Calculated properties

DFT-r2SCAN gives a Zn atom (neighbours O at 1.89, 2.04 and 2.08 Å; H at 1.64 Å; nearest metal In at 2.79 Å; 1.64 Å from the defect) at interstitial H (charge -1; as H on metal; nearest metals Zn at 1.6 Å, In at 2.1 Å, In at 2.6 Å, In at 3.0 Å and In at 3.4 Å) in amorphous oxide with a metal composition of In:Ga:Zn = 2:1:2 (remark: not checked against measurements; a learned potential made the glass; usually not the lowest form at this charge; without the cell's charged background, about 0.2 eV higher per unit of positive charge; with the core hole its sign may differ) an initial-state chemical shift of the Zn 1s binding energy from its mean in the defect-free film of 0.28 eV and an initial-state contribution to the Zn 1s binding energy shift, referenced to the same atom with no defect present of -0.08 eV.
DFT-r2SCAN predicts that a Zn atom (bonded to 4 O; 3.65 Å from the defect) at interstitial H (charge -1; as H on metal; nearest metals Zn at 1.7 Å, Zn at 1.8 Å, Zn at 1.9 Å, Zn at 2.6 Å and Zn at 3.3 Å) in amorphous Ga-Zn-O with Ga:Zn = 1:2 (remark: not checked against measurements; a learned potential made the glass; usually not the lowest form at this charge; without the cell's charged background, about 0.2 eV higher per unit of positive charge; with the core hole its sign may differ) has an initial-state chemical shift of the Zn 1s binding energy from its mean in the defect-free film of -0.37 eV and an initial-state contribution to the Zn 1s binding energy shift, referenced to the same atom with no defect present of -0.10 eV.